Calculated properties

crystal  symmetry  functional  volume [Å3/atom]
zirconium lead oxide (ZrPbO$_{4}$)  I$\bar{4}$m2  PET-OMat-S+D3(BJ) (machine-learned potential)  15.5
BaSWO6  P3  MS0  15.9